{"compound": "ilmenite-type ZnTiO3", "space_group": "R-3", "system": "Ge substituting for Ti, 1 in 8", "method": "PBEsol", "substitution energy [eV]": 4.36}
{"compound": "BaZn2Bi2(10-11) surface", "space_group": "P-3m1, trigonal", "system": "3.6 Å slab", "method": "r2SCAN", "conduction band minimum below the vacuum level [eV]": 3.63}
{"compound": "Hf4NbCN4", "space_group": "Cm, monoclinic", "system": "neutral interstitial O, supercell size: 30 atoms", "method": "optB88-vdW", "average DOS within approximately ±0.4 eV of the Fermi level [states/eV per atom]": 0.262}
{"compound": "HfSi6C7", "space_group": "Imm2, orthorhombic", "method": "PET-OMAD-S (machine-learned potential)", "heat of formation [eV/atom]": -0.17}
{"compound": "YbSi3", "space_group": "I4/mmm, tetragonal", "system": "neutral interstitial H, supercell size: 64 atoms, chemical potential limit: Yb-rich", "method": "MACE-MPA-0 (machine-learned potential)", "formation energy E_f [eV]": 0.71}
{"compound": "Ba5SnGe2", "space_group": "Fmmm", "system": "Rb substituting for Ba (14-fold site), 1 in 20", "method": "r2SCAN", "average DOS within approximately ±0.4 eV of the Fermi level [states/eV per atom]": 0.527}
{"compound": "CoPtNi2", "space_group": "P4mm, tetragonal", "system": "Ir at the Pt position, sublattice concentration 1/8", "method": "SevenNet-l3i5 (machine-learned potential)", "substitution energy [eV]": 0.21}
{"compound": "In3AsSb2", "space_group": "P-4m2, tetragonal", "system": "Sn at the In position (site 3 of 4), sublattice concentration 1/12", "method": "PET-OMat-S (machine-learned potential)", "substitution energy [eV]": 0.44}